First-principles data

tetragonal VIr2Zn (P4/mmm) by PET-OMat-S (machine-learned potential) -> lowest optical phonon at the zone centre (negative if imaginary) 78.84 cm⁻¹
monoclinic MgZn2CdSTe3 (Pm) by PBEsol -> hole mass (harmonic mean over directions) 0.232 m_e, shear modulus (Hill average) 18.38 GPa, Young's modulus (Hill average) 48.88 GPa, highest zone-centre vibration of the computed cell 331.2 cm⁻¹, energy of mixing from MgZn3STe3 and MgCd3STe3 in the Pm structure -15.15 meV/atom, Poisson's ratio (Hill average) 0.330